Calculated properties

With r2SCAN+rVV10, we obtain for triclinic C12H8MnN10 in P-1 a per-atom electron population of the occupied Mn(3d) states of 5.2, a Mn 3d-band center vs. VBM (occupied states) of -2.03 eV, a per-atom electron population of the occupied C(2p) states of 2.3, a C 2p-band center vs. VBM (occupied states) of -5.99 eV, a per-atom electron population of the occupied N(2p) states of 3.3 and a N 2p-band center vs. VBM (occupied states) of -4.76 eV.
With r2SCAN meta-GGA, we obtain for monoclinic NpNiTlS3 in P2_1/m a per-atom electron population of the occupied Tl(6s) states of 1.9, an EF-referenced center of mass of the occupied Tl 6s partial DOS of -5.01 eV, a per-atom electron population of the occupied Tl(6p) states of 0.8, a per-atom electron population of the occupied Ni(3d) states of 8.7, an EF-referenced center of mass of the occupied Ni 3d partial DOS of -2.18 eV and a per-atom electron population of the occupied Np(6d) states of 2.2.
Calculations on monoclinic Zn3Ni2Sc2 in C2/m with r2SCAN meta-GGA yield a per-atom electron population of the occupied Sc(3d) states of 2.0, an EF-referenced center of mass of the occupied Sc 3d partial DOS of -1.93 eV, a per-atom electron population of the occupied Ni(3d) states of 8.9, an EF-referenced center of mass of the occupied Ni 3d partial DOS of -2.05 eV, a per-atom electron population of the occupied Zn(3d) states of 10 and an EF-referenced center of mass of the occupied Zn 3d partial DOS of -7.42 eV.
Calculations on rhombohedral Fe4Ti5Sb4 in R3m with r2SCAN meta-GGA yield a per-atom electron population of the occupied Sb(5p) states of 3.8 and an EF-referenced center of mass of the occupied Sb 5p partial DOS of -4.09 eV.